Calculations on the reaction [CH3O3S]* + MoO2Cl2 → Cl* + [CH3O3S]MoO2Cl* at a full inhibitor layer of methanesulfonic acid (bound by MeSO3H → CH3SO3* + ½ H2; 5.6 per nm²) on bare TiN(100) surface (in-plane cell area 1.78 nm²) with r²SCAN+rVV10 (remark: not checked against measurements; from a constrained structure, not a true saddle) yield a ΔE‡ relative to the separated reactants of 3.97 eV.

With optB88-vdW//r²SCAN+rVV10, we obtain for the reaction CoCp2 → C10H9Co* + H* (by C-H scission; CoCp2 = bis(cyclopentadienyl)cobalt) at a full inhibitor layer of acetylacetone (enol) (bound by Hacac → C5H7O2* + ½ H2; 2.5 per nm²) on bare Ru(0001) slab (in-plane cell area 1.57 nm²) (remark: not checked against measurements; an unconfirmed saddle; the inhibitors move aside, over an unknown barrier) a ΔE‡ relative to the separated reactants of -0.05 eV, an activation barrier relative to the adsorbed state of 1.06 eV and a change in transition-state energy due to the inhibitor (inhibited − uninhibited, most favorable site on each) of 1.23 eV.

With rev-vdW-DF2//r²SCAN+rVV10, we obtain for the reaction Hf(OiPr)4 → C12H27HfO4* + H* (by C-H scission; Hf(OiPr)4 = tetraisopropoxohafnium) at a full inhibitor layer of acetic acid (bound by AcOH → C2H3O2* + ½ H2; 6.7 per nm²) on bare Cu(111) slab (in-plane cell area 1.48 nm²) (remark: not checked against measurements; the inhibitors move aside, over an unknown barrier) a ΔE‡ relative to the separated reactants of 2.32 eV, an activation barrier relative to the adsorbed state of 3.00 eV and a change in transition-state energy due to the inhibitor (inhibited − uninhibited, most favorable site on each) of 2.72 eV.

With rev-vdW-DF2//r²SCAN+rVV10, we obtain for the reaction Ru(EtCp)(NC4H4) → Ru(EtCp)* + NC4H4* (Ru(EtCp)(NC4H4) = (ethylcyclopentadienyl)(pyrrolyl)ruthenium) on bare Pt(111) slab (in-plane cell area 1.07 nm²) (remark: r2SCAN+rVV10 missed its lab check on barriers; its electronic state is in doubt) a ΔE‡ relative to the separated reactants of -1.27 eV.